Simulation summary

amorphous Ga2O3, Ga atom (bonded to 5 O; 3.74 Å from the defect) at interstitial H (charge -1; as H on metal; nearest metals Ga at 1.6 Å, Ga at 2.3 Å, Ga at 3.0 Å, Ga at 3.1 Å and Ga at 3.2 Å) by DFT (r2SCAN) (remark: such values missed their lab check; a learned potential made the glass; usually not the lowest form at this charge) → quadrupole interaction constant C_Q of the ⁷¹Ga nucleus -15.7 MHz, asymmetry parameter of the nuclear quadrupole interaction 0.67